Relaxed structures from a DFT study of Mg at the Σ9 (221)[1-10] symmetric tilt grain boundary in fcc Ir

They can include metastable forms and reference structures, such as a clean host or a free molecule. Learned potentials proposed many of the starting structures, and made any amorphous part.

A periodic cell (Ir151Mg), relaxed in r2SCAN with the first 24 atoms held:
152
Lattice="5.4376 8.1564 0 -5.4376 8.1564 0 0 0 24.9579" pbc="T T T"
Ir -3.399 6.175 0.545
Ir -0.68 6.175 0.545
Ir 2.039 6.175 0.545
Ir -0.68 14.331 0.545
Ir -4.758 8.354 1.165
Ir -2.039 8.355 1.165
Ir 0.68 8.355 1.165
Ir 3.399 8.355 1.165
Ir -0.68 2.534 1.722
Ir -3.399 10.689 1.722
Ir -0.68 10.69 1.722
Ir 2.039 10.69 1.722
Ir -2.039 6.612 23.236
Ir 0.68 6.612 23.236
Ir 3.399 6.612 23.236
Ir 0.68 14.768 23.236
Ir -0.68 4.277 23.792
Ir 2.039 4.277 23.792
Ir -0.68 12.433 23.792
Ir 2.039 12.433 23.792
Ir 0.68 2.096 24.413
Ir -2.039 10.253 24.413
Ir 0.68 10.253 24.413
Ir 3.399 10.253 24.413
Ir -2.039 4.754 2.399
Ir 0.68 4.754 2.4
Ir -2.04 12.911 2.399
Ir 0.68 12.911 2.399
Ir -3.398 7.017 3.055
Ir -0.68 7.018 3.054
Ir 2.039 7.018 3.055
Ir -0.68 15.174 3.057
Ir 0.679 1.137 3.674
Ir -2.038 9.295 3.674
Ir 0.679 9.296 3.674
Ir 3.4 9.293 3.674
Ir -0.68 3.391 4.303
Ir 2.038 3.391 4.303
Ir 2.039 11.548 4.303
Ir -0.68 11.553 4.313
Ir -2.04 5.657 4.972
Ir 0.678 5.658 4.972
Ir 3.397 5.658 4.973
Ir 0.679 13.814 4.972
Ir -3.398 7.943 5.594
Ir -0.68 7.943 5.598
Ir 2.04 7.943 5.593
Ir 4.759 7.94 5.603
Ir 0.678 2.031 6.233
Ir -2.043 10.182 6.241
Ir 0.684 10.182 6.24
Ir 3.4 10.188 6.233
Ir -0.68 4.275 6.873
Ir 2.036 4.274 6.876
Ir -0.68 12.427 6.866
Ir 2.041 12.431 6.876
Ir -2.037 6.56 7.496
Ir 0.68 6.561 7.497
Ir 3.4 6.561 7.502
Ir 0.681 14.717 7.502
Ir -3.389 8.836 8.154
Ir -0.679 8.831 8.171
Ir 2.031 8.836 8.153
Ir 4.758 8.822 8.174
Ir 0.675 2.913 8.802
Ir -2.039 11.081 8.804
Ir 0.68 11.082 8.802
Ir 3.403 11.069 8.802
Ir -3.413 5.203 9.429
Ir -0.68 5.2 9.413
Ir 2.054 5.203 9.428
Ir -0.68 13.345 9.413
Ir -4.726 7.467 10.047
Ir 3.367 7.466 10.046
Ir -2.041 7.464 10.065
Ir 0.682 7.466 10.065
Ir -0.68 1.467 10.813
Ir -3.402 9.677 10.765
Ir -0.679 9.693 10.762
Ir 2.043 9.676 10.765
Ir -2.034 3.859 11.298
Ir 0.675 3.859 11.298
Ir -2.058 12.02 11.293
Ir 0.698 12.018 11.291
Ir -3.367 6.036 11.926
Ir -0.68 6.046 11.932
Ir 2.005 6.036 11.925
Mg -0.68 14.251 11.949
Ir 0.694 2.012 13.04
Ir -2.035 10.149 13.026
Ir 0.678 10.149 13.027
Ir 3.385 10.168 13.04
Ir -3.41 7.961 13.633
Ir -0.68 7.965 13.639
Ir 2.05 7.96 13.633
Ir 4.758 8.032 13.678
Ir -2.043 5.634 14.202
Ir 0.679 5.635 14.203
Ir 3.377 5.65 14.222
Ir 0.697 13.808 14.224
Ir -0.681 3.418 14.892
Ir 2.045 3.414 14.884
Ir -0.681 11.577 14.872
Ir 2.031 11.572 14.884
Ir -2.036 9.298 15.532
Ir 0.675 9.297 15.532
Ir 0.69 1.154 15.554
Ir 3.389 9.309 15.554
Ir -0.68 15.171 16.133
Ir -3.395 7.031 16.162
Ir -0.68 7.024 16.157
Ir 2.036 7.031 16.163
Ir -2.041 4.769 16.79
Ir 0.681 4.77 16.789
Ir -2.036 12.925 16.795
Ir 0.676 12.924 16.796
Ir -0.68 2.5 17.462
Ir -3.399 10.652 17.453
Ir -0.68 10.655 17.452
Ir 2.04 10.652 17.453
Ir -4.76 8.368 18.087
Ir -2.039 8.368 18.082
Ir 0.678 8.369 18.082
Ir 3.399 8.368 18.087
Ir -3.401 6.123 18.722
Ir -0.68 6.122 18.72
Ir 2.04 6.123 18.722
Ir -0.68 14.283 18.725
Ir -2.039 3.877 19.358
Ir 0.68 3.877 19.359
Ir -2.037 12.034 19.358
Ir 0.678 12.034 19.359
Ir -0.68 1.59 19.985
Ir -3.397 9.748 19.983
Ir -0.68 9.748 19.983
Ir 2.037 9.748 19.983
Ir -4.758 7.479 20.655
Ir -2.04 7.479 20.654
Ir 0.679 7.479 20.654
Ir 3.398 7.479 20.656
Ir -3.399 5.222 21.281
Ir -0.68 5.222 21.279
Ir 2.038 5.222 21.281
Ir -0.68 13.381 21.284
Ir 0.68 2.946 21.902
Ir -2.04 11.103 21.902
Ir 0.681 11.103 21.902
Ir 3.398 11.103 21.902
Ir -3.398 8.838 22.556
Ir -0.679 8.838 22.555
Ir 2.039 8.838 22.556
Ir 4.759 8.838 22.557

A slab (Ir151Mg), relaxed in r2SCAN with the first 24 atoms held:
152
Lattice="5.4376 8.1564 0 -5.4376 8.1564 0 0 0 36.75" pbc="T T F"
Ir -2.041 6.624 16.655
Ir 0.678 6.623 16.655
Ir 3.397 6.624 16.655
Ir 0.678 14.78 16.655
Ir -0.682 4.281 17.218
Ir 2.037 4.28 17.218
Ir -0.681 12.437 17.218
Ir 2.037 12.437 17.218
Ir 0.678 2.099 17.826
Ir -2.041 10.255 17.826
Ir 0.678 10.255 17.826
Ir 3.397 10.255 17.826
Ir -3.401 6.177 18.92
Ir -0.682 6.177 18.92
Ir 2.037 6.177 18.92
Ir -0.681 14.333 18.92
Ir -4.76 8.358 19.527
Ir -2.041 8.359 19.527
Ir 0.678 8.359 19.527
Ir 3.397 8.359 19.527
Ir -0.682 2.546 20.09
Ir -3.401 10.701 20.09
Ir -0.681 10.702 20.09
Ir 2.037 10.702 20.09
Ir 0.677 1.945 6.501
Ir -2.042 10.101 6.501
Ir 0.677 10.101 6.501
Ir 3.396 10.101 6.501
Ir -3.403 7.926 7.083
Ir -0.684 7.926 7.083
Ir 2.035 7.926 7.083
Ir 4.754 7.926 7.083
Ir -2.045 5.709 7.698
Ir 0.674 5.709 7.698
Ir 3.393 5.709 7.698
Ir 0.674 13.866 7.699
Ir -0.683 3.439 8.208
Ir 2.035 3.439 8.208
Ir -0.683 11.596 8.208
Ir 2.035 11.595 8.208
Ir 0.678 1.146 8.962
Ir -2.041 9.302 8.962
Ir 0.678 9.302 8.962
Ir 3.397 9.302 8.962
Ir -3.401 7.008 9.602
Ir -0.682 7.008 9.602
Ir 2.037 7.008 9.602
Ir -0.682 15.164 9.602
Ir -2.04 4.743 10.197
Ir 0.679 4.743 10.197
Ir -2.04 12.899 10.197
Ir 0.679 12.899 10.197
Ir -0.682 2.491 10.86
Ir -3.401 10.648 10.86
Ir -0.682 10.648 10.86
Ir 2.037 10.648 10.86
Ir -4.762 8.377 11.476
Ir -2.044 8.378 11.476
Ir 0.675 8.378 11.476
Ir 3.394 8.377 11.476
Ir -3.402 6.125 12.144
Ir -0.683 6.125 12.144
Ir 2.036 6.125 12.144
Ir -0.683 14.281 12.144
Ir -2.041 3.884 12.763
Ir 0.678 3.884 12.763
Ir -2.041 12.04 12.763
Ir 0.678 12.04 12.763
Ir -0.682 1.597 13.4
Ir -3.401 9.753 13.4
Ir -0.682 9.754 13.4
Ir 2.037 9.753 13.4
Ir -4.761 7.478 14.069
Ir -2.042 7.478 14.07
Ir 0.677 7.478 14.07
Ir 3.395 7.478 14.07
Ir -3.402 5.225 14.695
Ir -0.683 5.225 14.695
Ir 2.036 5.225 14.696
Ir -0.683 13.382 14.695
Ir 0.678 2.956 15.318
Ir -2.041 11.113 15.318
Ir 0.678 11.113 15.318
Ir 3.397 11.113 15.318
Ir -3.401 8.847 15.96
Ir -0.682 8.847 15.96
Ir 2.037 8.847 15.96
Ir 4.755 8.847 15.96
Ir -2.042 4.767 20.782
Ir 0.679 4.767 20.783
Ir -2.042 12.926 20.784
Ir 0.678 12.925 20.784
Ir -3.399 7.033 21.428
Ir -0.681 7.033 21.427
Ir 2.037 7.034 21.427
Ir -0.681 15.19 21.427
Ir 0.676 1.147 22.048
Ir -2.04 9.306 22.05
Ir 3.398 9.303 22.048
Ir 0.677 9.306 22.051
Ir -0.682 3.4 22.673
Ir 2.037 3.4 22.675
Ir -0.682 11.564 22.693
Ir 2.038 11.556 22.675
Ir -2.04 5.673 23.343
Ir 0.678 5.673 23.343
Ir 3.397 5.679 23.343
Ir 0.679 13.835 23.344
Ir -3.398 7.959 23.974
Ir -0.681 7.959 23.977
Ir 2.038 7.958 23.975
Ir 4.758 7.957 23.989
Ir 0.677 2.046 24.595
Ir -2.047 10.195 24.61
Ir 0.683 10.195 24.609
Ir 3.398 10.204 24.595
Ir -0.682 12.45 25.248
Ir -0.683 4.296 25.267
Ir 2.038 4.3 25.269
Ir 2.034 12.456 25.27
Ir -2.038 6.568 25.884
Ir 0.678 6.568 25.885
Ir 3.401 6.569 25.892
Ir 0.677 14.725 25.892
Ir -3.39 8.821 26.535
Ir -0.679 8.832 26.55
Ir 2.033 8.821 26.534
Ir 4.759 8.816 26.545
Ir 0.679 2.922 27.14
Ir -2.034 11.095 27.148
Ir 0.673 11.096 27.147
Ir 3.398 11.078 27.139
Ir -3.415 5.227 27.792
Ir -0.68 5.216 27.774
Ir 2.056 5.227 27.793
Ir -0.68 13.391 27.826
Ir -4.745 7.507 28.514
Ir -2.044 7.528 28.52
Ir 0.682 7.528 28.517
Ir 3.384 7.508 28.515
Ir -0.683 1.605 29.038
Ir -3.403 9.787 29.05
Ir -0.682 9.808 29.052
Ir 2.038 9.786 29.05
Ir -2.046 3.824 29.66
Ir 0.684 3.824 29.659
Ir -2.067 12.013 29.653
Ir 0.705 12.011 29.654
Ir -3.319 6.02 30.234
Ir -0.681 6.019 30.233
Ir 1.957 6.021 30.235
Mg -0.681 14.294 30.552

A slab (Ir151Mg), relaxed in r2SCAN with the first 24 atoms held:
152
Lattice="5.4376 8.1564 0 -5.4376 8.1564 0 0 0 36.75" pbc="T T F"
Ir -2.041 6.624 16.655
Ir 0.678 6.623 16.655
Ir 3.397 6.624 16.655
Ir 0.678 14.78 16.655
Ir -0.682 4.281 17.218
Ir 2.037 4.28 17.218
Ir -0.681 12.437 17.218
Ir 2.037 12.437 17.218
Ir 0.678 2.099 17.826
Ir -2.041 10.255 17.826
Ir 0.678 10.255 17.826
Ir 3.397 10.255 17.826
Ir -3.401 6.177 18.92
Ir -0.682 6.177 18.92
Ir 2.037 6.177 18.92
Ir -0.681 14.333 18.92
Ir -4.76 8.358 19.527
Ir -2.041 8.359 19.527
Ir 0.678 8.359 19.527
Ir 3.397 8.359 19.527
Ir -0.682 2.546 20.09
Ir -3.401 10.701 20.09
Ir -0.681 10.702 20.09
Ir 2.037 10.702 20.09
Ir 0.675 1.946 6.499
Ir -2.044 10.102 6.499
Ir 0.675 10.102 6.499
Ir 3.394 10.102 6.499
Ir -3.405 7.927 7.082
Ir -0.686 7.927 7.082
Ir 2.033 7.927 7.082
Ir 4.752 7.927 7.082
Ir -2.046 5.71 7.697
Ir 0.673 5.71 7.697
Ir 3.391 5.71 7.697
Ir 0.672 13.867 7.697
Ir -0.685 3.44 8.206
Ir 2.034 3.44 8.206
Ir -0.685 11.596 8.206
Ir 2.034 11.596 8.206
Ir 0.676 1.147 8.961
Ir -2.043 9.303 8.961
Ir 0.676 9.303 8.961
Ir 3.395 9.303 8.961
Ir -3.403 7.009 9.601
Ir -0.684 7.009 9.601
Ir 2.035 7.008 9.601
Ir -0.684 15.165 9.601
Ir -2.041 4.744 10.196
Ir 0.677 4.744 10.196
Ir -2.041 12.9 10.196
Ir 0.677 12.9 10.196
Ir -0.684 2.492 10.859
Ir -3.403 10.648 10.859
Ir -0.684 10.648 10.859
Ir 2.035 10.648 10.859
Ir -4.764 8.378 11.475
Ir -2.045 8.378 11.475
Ir 0.674 8.378 11.475
Ir 3.393 8.378 11.475
Ir -3.403 6.125 12.143
Ir -0.684 6.125 12.143
Ir 2.035 6.125 12.143
Ir -0.684 14.281 12.143
Ir -2.042 3.884 12.762
Ir 0.677 3.884 12.762
Ir -2.042 12.04 12.762
Ir 0.677 12.041 12.762
Ir -0.683 1.597 13.4
Ir -3.402 9.754 13.399
Ir -0.683 9.754 13.4
Ir 2.036 9.754 13.399
Ir -4.762 7.478 14.069
Ir -2.043 7.479 14.069
Ir 0.676 7.478 14.069
Ir 3.395 7.478 14.068
Ir -3.402 5.225 14.695
Ir -0.684 5.225 14.695
Ir 2.035 5.225 14.695
Ir -0.684 13.382 14.695
Ir 0.677 2.956 15.317
Ir -2.041 11.113 15.318
Ir 0.677 11.112 15.317
Ir 3.396 11.113 15.317
Ir -3.402 8.847 15.959
Ir -0.682 8.847 15.959
Ir 2.036 8.847 15.96
Ir 4.755 8.847 15.96
Ir -2.041 4.768 20.784
Ir 0.678 4.77 20.782
Ir -2.041 12.923 20.783
Ir 0.678 12.926 20.782
Ir -3.4 7.033 21.429
Ir -0.681 7.034 21.429
Ir 2.039 7.034 21.425
Ir -0.682 15.19 21.425
Ir 0.677 1.147 22.046
Ir 0.678 9.304 22.046
Ir 3.397 9.304 22.048
Ir -2.041 9.301 22.063
Ir -0.68 3.4 22.674
Ir 2.035 3.4 22.674
Ir -0.68 11.556 22.675
Ir 2.036 11.557 22.674
Ir -2.04 5.673 23.34
Ir 0.679 5.672 23.342
Ir 3.398 5.669 23.345
Ir 0.678 13.829 23.341
Ir -3.405 7.955 23.989
Ir -0.674 7.955 23.988
Ir 2.042 7.962 23.977
Ir 4.755 7.96 23.978
Ir 0.682 2.047 24.599
Ir -2.04 10.203 24.601
Ir 0.674 10.205 24.599
Ir 3.398 10.205 24.598
Ir -0.679 4.298 25.27
Ir 2.039 4.298 25.271
Ir -0.683 12.455 25.273
Ir 2.035 12.454 25.27
Ir -2.039 6.572 25.885
Ir 0.675 6.572 25.873
Ir 3.397 6.564 25.875
Ir 0.684 14.728 25.873
Ir -3.391 8.829 26.538
Ir -0.685 8.83 26.538
Ir 2.043 8.823 26.538
Ir 4.758 8.823 26.538
Ir 3.398 11.088 27.139
Ir 0.7 2.934 27.157
Ir -2.039 11.116 27.204
Ir 0.658 11.091 27.155
Ir -3.4 5.241 27.774
Ir -0.677 5.241 27.773
Ir 2.051 5.224 27.796
Ir -0.691 13.381 27.797
Ir -4.759 7.521 28.523
Ir -2.04 7.541 28.538
Ir 0.678 7.522 28.521
Ir 3.397 7.473 28.526
Ir -0.682 1.619 29.039
Ir -3.448 9.771 29.042
Ir -0.633 9.768 29.043
Ir 2.037 9.775 29.04
Ir -2.041 3.843 29.664
Ir 0.629 3.851 29.652
Ir 0.727 12.009 29.651
Ir -3.401 6.028 30.241
Ir -0.676 6.028 30.239
Ir 2.055 5.996 30.232
Mg -2.04 11.798 30.229
Ir -0.696 14.153 30.233

A slab (Ir151Mg), relaxed in r2SCAN with the first 24 atoms held:
152
Lattice="5.4376 8.1564 0 -5.4376 8.1564 0 0 0 36.75" pbc="T T F"
Ir -2.041 6.624 16.655
Ir 0.678 6.623 16.655
Ir 3.397 6.624 16.655
Ir 0.678 14.78 16.655
Ir -0.682 4.281 17.218
Ir 2.037 4.28 17.218
Ir -0.681 12.437 17.218
Ir 2.037 12.437 17.218
Ir 0.678 2.099 17.826
Ir -2.041 10.255 17.826
Ir 0.678 10.255 17.826
Ir 3.397 10.255 17.826
Ir -3.401 6.177 18.92
Ir -0.682 6.177 18.92
Ir 2.037 6.177 18.92
Ir -0.681 14.333 18.92
Ir -4.76 8.358 19.527
Ir -2.041 8.359 19.527
Ir 0.678 8.359 19.527
Ir 3.397 8.359 19.527
Ir -0.682 2.546 20.09
Ir -3.401 10.701 20.09
Ir -0.681 10.702 20.09
Ir 2.037 10.702 20.09
Ir 0.68 1.944 6.501
Ir -2.039 10.1 6.501
Ir 0.68 10.1 6.501
Ir 3.399 10.1 6.501
Ir -3.4 7.925 7.083
Ir -0.681 7.925 7.083
Ir 2.038 7.925 7.084
Ir 4.757 7.925 7.084
Ir -2.042 5.708 7.699
Ir 0.677 5.708 7.699
Ir 3.396 5.708 7.699
Ir 0.677 13.864 7.699
Ir -0.681 3.438 8.208
Ir 2.038 3.438 8.208
Ir -0.68 11.594 8.208
Ir 2.038 11.594 8.208
Ir 0.681 1.145 8.962
Ir -2.038 9.301 8.962
Ir 0.681 9.301 8.962
Ir 3.4 9.301 8.962
Ir -3.398 7.007 9.602
Ir -0.679 7.007 9.602
Ir 2.04 7.007 9.602
Ir -0.679 15.163 9.603
Ir -2.037 4.742 10.197
Ir 0.682 4.742 10.197
Ir -2.037 12.898 10.197
Ir 0.682 12.898 10.197
Ir -0.68 2.49 10.86
Ir -3.399 10.647 10.86
Ir -0.68 10.646 10.86
Ir 2.039 10.646 10.86
Ir -4.76 8.376 11.476
Ir -2.041 8.376 11.476
Ir 0.677 8.376 11.476
Ir 3.396 8.376 11.476
Ir -3.399 6.124 12.144
Ir -0.681 6.124 12.144
Ir 2.038 6.124 12.144
Ir -0.68 14.28 12.144
Ir -2.039 3.883 12.763
Ir 0.68 3.883 12.763
Ir -2.039 12.039 12.763
Ir 0.68 12.04 12.763
Ir -0.681 1.596 13.4
Ir -3.399 9.753 13.4
Ir -0.68 9.753 13.401
Ir 2.038 9.753 13.4
Ir -4.759 7.478 14.07
Ir -2.041 7.478 14.07
Ir 0.678 7.478 14.07
Ir 3.397 7.478 14.07
Ir -3.401 5.225 14.696
Ir -0.682 5.224 14.695
Ir 2.037 5.224 14.696
Ir -0.682 13.381 14.695
Ir 0.678 2.955 15.318
Ir -2.04 11.112 15.318
Ir 0.679 11.112 15.318
Ir 3.397 11.112 15.318
Ir -3.401 8.847 15.96
Ir -0.681 8.847 15.96
Ir 2.037 8.847 15.96
Ir 4.756 8.846 15.961
Ir -2.041 4.767 20.783
Ir 0.678 4.768 20.784
Ir -2.04 12.924 20.783
Ir 0.677 12.924 20.783
Ir -3.4 7.033 21.428
Ir -0.681 7.033 21.447
Ir 2.038 7.033 21.428
Ir -0.681 15.193 21.426
Ir 0.679 1.147 22.049
Ir -2.042 9.304 22.049
Ir 0.677 9.303 22.049
Ir 3.394 9.303 22.048
Ir -0.682 3.398 22.672
Ir 2.039 3.399 22.671
Ir -0.682 11.555 22.678
Ir 2.034 11.556 22.672
Ir 3.401 5.674 23.341
Ir 0.675 13.83 23.341
Ir -2.047 5.664 23.351
Ir 0.685 5.664 23.351
Ir -3.398 7.963 23.982
Ir -0.681 7.957 23.983
Ir 2.038 7.964 23.982
Ir 4.757 7.962 23.98
Ir 0.679 2.048 24.597
Ir -2.037 10.203 24.609
Ir 0.676 10.202 24.609
Ir 3.396 10.205 24.598
Ir -0.681 4.301 25.267
Ir 2.033 4.301 25.255
Ir -0.682 12.45 25.274
Ir 2.04 12.457 25.256
Ir -2.039 6.574 25.886
Ir 0.676 6.573 25.886
Ir 3.399 6.568 25.883
Ir 0.676 14.725 25.883
Ir 4.758 8.821 26.544
Ir -3.384 8.834 26.556
Ir -0.681 8.842 26.558
Ir 2.023 8.834 26.555
Ir 0.686 2.937 27.133
Ir 3.393 11.094 27.132
Ir -2.025 11.07 27.177
Ir 0.663 11.07 27.179
Ir -3.4 5.211 27.758
Ir -0.681 5.222 27.776
Ir 2.039 5.213 27.757
Ir -0.681 13.351 27.787
Ir -4.753 7.513 28.526
Ir -2.054 7.528 28.509
Ir 0.692 7.526 28.51
Ir 3.391 7.514 28.525
Ir -3.459 9.77 29.036
Ir 2.095 9.77 29.036
Ir -0.681 1.643 29.052
Ir 0.697 3.855 29.65
Mg -0.682 9.628 29.6
Ir -2.06 3.855 29.65
Ir -2.045 12.054 29.67
Ir 0.682 12.052 29.67
Ir -3.382 6.026 30.238
Ir 2.022 6.029 30.237
Ir -0.68 6.06 30.219
Ir -0.681 14.196 30.245

A slab (Ir151Mg), relaxed in r2SCAN with the first 24 atoms held:
152
Lattice="5.4376 8.1564 0 -5.4376 8.1564 0 0 0 36.75" pbc="T T F"
Ir -2.041 6.624 16.655
Ir 0.678 6.623 16.655
Ir 3.397 6.624 16.655
Ir 0.678 14.78 16.655
Ir -0.682 4.281 17.218
Ir 2.037 4.28 17.218
Ir -0.681 12.437 17.218
Ir 2.037 12.437 17.218
Ir 0.678 2.099 17.826
Ir -2.041 10.255 17.826
Ir 0.678 10.255 17.826
Ir 3.397 10.255 17.826
Ir -3.401 6.177 18.92
Ir -0.682 6.177 18.92
Ir 2.037 6.177 18.92
Ir -0.681 14.333 18.92
Ir -4.76 8.358 19.527
Ir -2.041 8.359 19.527
Ir 0.678 8.359 19.527
Ir 3.397 8.359 19.527
Ir -0.682 2.546 20.09
Ir -3.401 10.701 20.09
Ir -0.681 10.702 20.09
Ir 2.037 10.702 20.09
Ir 0.678 1.944 6.501
Ir -2.04 10.101 6.501
Ir 0.678 10.101 6.501
Ir 3.397 10.101 6.501
Ir -3.401 7.925 7.083
Ir -0.682 7.925 7.083
Ir 2.037 7.925 7.083
Ir 4.755 7.925 7.083
Ir -2.043 5.708 7.698
Ir 0.676 5.708 7.698
Ir 3.395 5.709 7.698
Ir 0.676 13.865 7.698
Ir -0.682 3.439 8.207
Ir 2.037 3.439 8.208
Ir -0.682 11.595 8.208
Ir 2.037 11.595 8.207
Ir 0.679 1.145 8.962
Ir -2.039 9.302 8.962
Ir 0.679 9.302 8.962
Ir 3.398 9.302 8.962
Ir -3.399 7.007 9.602
Ir -0.681 7.007 9.602
Ir 2.038 7.008 9.602
Ir -0.681 15.164 9.602
Ir -2.038 4.742 10.197
Ir 0.68 4.742 10.197
Ir -2.038 12.899 10.197
Ir 0.68 12.899 10.197
Ir -0.681 2.491 10.86
Ir -3.4 10.647 10.86
Ir -0.681 10.647 10.86
Ir 2.038 10.647 10.86
Ir -4.761 8.377 11.476
Ir -2.042 8.377 11.475
Ir 0.676 8.377 11.476
Ir 3.395 8.377 11.476
Ir -3.401 6.124 12.144
Ir -0.682 6.124 12.144
Ir 2.037 6.124 12.144
Ir -0.682 14.281 12.144
Ir -2.04 3.884 12.763
Ir 0.679 3.883 12.762
Ir -2.04 12.04 12.763
Ir 0.679 12.04 12.762
Ir -0.681 1.597 13.4
Ir -3.4 9.753 13.4
Ir -0.682 9.753 13.4
Ir 2.037 9.753 13.4
Ir -4.76 7.478 14.069
Ir -2.041 7.478 14.069
Ir 0.677 7.478 14.07
Ir 3.396 7.478 14.069
Ir -3.401 5.225 14.695
Ir -0.682 5.225 14.695
Ir 2.036 5.225 14.695
Ir -0.682 13.382 14.695
Ir 0.678 2.956 15.318
Ir -2.04 11.113 15.317
Ir 0.678 11.112 15.317
Ir 3.397 11.113 15.318
Ir -3.4 8.847 15.96
Ir -0.682 8.847 15.96
Ir 2.037 8.847 15.96
Ir 4.756 8.847 15.96
Ir -2.041 4.766 20.783
Ir 0.678 4.765 20.776
Ir -2.041 12.925 20.786
Ir 0.677 12.921 20.776
Ir -3.407 7.026 21.431
Ir -0.673 7.026 21.431
Ir 2.038 7.036 21.424
Ir -0.681 15.192 21.424
Ir -2.042 9.298 22.034
Ir 0.676 1.147 22.052
Ir 0.678 9.303 22.052
Ir 3.396 9.303 22.05
Ir -0.681 3.398 22.676
Ir 2.04 3.4 22.678
Ir -0.684 11.557 22.678
Ir 2.036 11.555 22.677
Ir -2.04 5.677 23.343
Ir 0.673 5.677 23.332
Ir 3.397 5.671 23.341
Ir 0.684 13.833 23.332
Ir -3.397 7.964 23.985
Ir -0.683 7.963 23.984
Ir 2.037 7.961 23.983
Ir 4.758 7.96 23.983
Ir 0.694 2.048 24.611
Ir -2.04 10.201 24.591
Ir 0.661 10.204 24.61
Ir 3.397 10.2 24.602
Ir -0.682 4.292 25.267
Ir 2.023 4.31 25.259
Ir 2.038 12.448 25.267
Ir -0.666 12.467 25.259
Ir 3.398 6.55 25.888
Ir -2.04 6.569 25.879
Ir 0.686 6.553 25.876
Ir 0.671 14.711 25.877
Ir -3.402 8.808 26.547
Ir -0.675 8.808 26.548
Ir 2.038 8.816 26.548
Ir 4.761 8.816 26.549
Ir 3.398 11.086 27.141
Ir 0.669 2.926 27.153
Mg -2.04 11.088 27.162
Ir 0.688 11.084 27.153
Ir -3.396 5.238 27.775
Ir -0.683 5.237 27.774
Ir 2.036 5.219 27.789
Ir -0.677 13.373 27.787
Ir -4.751 7.53 28.532
Ir -2.041 7.547 28.533
Ir 0.67 7.53 28.535
Ir 3.398 7.521 28.533
Ir -0.681 1.637 29.048
Ir 2.034 9.793 29.048
Ir -3.404 9.788 29.057
Ir -0.68 9.788 29.057
Ir -2.042 12.017 29.648
Ir -2.041 3.854 29.652
Ir 0.693 3.854 29.652
Ir 0.663 12.01 29.651
Ir -3.398 6.027 30.237
Ir -0.683 6.027 30.236
Ir 2.024 6.045 30.24
Ir -0.666 14.202 30.239
